Calculated properties

ordered ScIn<sub>0.5</sub>Ga<sub>0.5</sub>O<sub>3</sub> (No. 146) (+1.5% axial strain in the [11-20] direction) was studied in MACE-MPA-0 (machine-learned potential), where its total energy per atom referenced to zero strain equals 1.640 meV/atom and its axial stress under uniaxial loading (tensile positive) equals 2.982 GPa.

Within vdW-DF-cx, C5 Mo2 Ta2 W1 (No. 160) is found to have an average DOS within approximately ±0.2 eV of the Fermi level of 0.469 states/eV per atom.

Nb1 Si2 Zr2 (No. 127) (-1.2% axial strain in the [110] direction) was studied in PBEsol, where its average DOS within approximately ±0.2 eV of the Fermi level equals 0.409 states/eV per atom, its total energy per atom referenced to zero strain equals 2.313 meV/atom and its axial stress under uniaxial loading (tensile positive) equals -3.302 GPa.

Within HSE06+D3(BJ), C5H5BrClN (Pca21) (at 1 GPa) is found to have a calculated energy band gap of 4.0 eV.